Simulation summary

RPBE//r2SCAN+rVV10 run on initially clean W(110) after adsorption of 1.2 N atoms per nm², reaction 1/2 N2(g) → N(surface), cell area 0.85 nm² (remark: r2SCAN+rVV10 missed its lab check) finished: coverage-averaged reaction energy, 0 → this coverage = -1.54 eV
LAK on r2SCAN geometries run on amorphous gallium zinc oxide with an atomic Ga:Zn ratio of 5:1, O atom (bonded to 3 Ga at 1.86 to 1.96 Å) (the 3rd highest in coupling of 3 such), quenched structure 8, no defects (remark: such values missed their lab check; a learned potential made the glass) finished: nuclear quadrupole coupling constant C_Q of ¹⁷O = 3.32 MHz
harmonic transition-state theory on optB88-vdW//rev-vdW-DF2 run on HCOOH* dissociation into HCO* and OH* on I-precovered Mo(321) (5.4 I/nm²), A = 1.11 nm² (remark: the same calculation in rev-vdW-DF2 missed its lab check on clean surfaces' barriers; the layer rearranges into a higher form than its reference, and a lower one may exist) finished: log₁₀ of the forward rate constant kf (s⁻¹) at 200 °C = 9.5, log₁₀ of the forward rate constant kf (s⁻¹) at 300 °C = 10.1, log₁₀ of the forward rate constant kf (s⁻¹) at 400 °C = 10.6, log10 of the site-normalized backward rate constant in s⁻¹ at unit coverages, 300 °C = -3.6
r2SCAN run on GaAs (F-43m) with Pb on 1.56% of the Ga sites (3.4×10²⁰ cm⁻³), periodic array of neutral dopants, at the undoped r2SCAN lattice, no spin-orbit coupling (remark: not checked against measurements) finished: calculated forbidden energy gap of the dopant-free host = 0.925 eV